Calculated properties

crystal	system	method	remark	log10(k/s⁻¹) from the adsorbed state at 400 °C
a-SiO$_{2}$ with an OH site density of 4.1 sites/nm²	reaction O-[C3H9Si]* + TaCl5 → O-TaCl4* + [C3H9Si]Cl at a full inhibitor layer of (dimethylamino)trimethylsilane (bound by SiMe3(NMe2) + H* → SiC3H9* + C2H7N; 2.8 per nm²), less one molecule per cell,, supercell area 1.45 nm², p$_{gas}$ = 10 Pa	transition-state theory on ωB97M-V//r2SCAN+rVV10	not checked against measurements; one patch of a glass that a learned potential made; the slab has a lower form; with estimated vibrations	0.6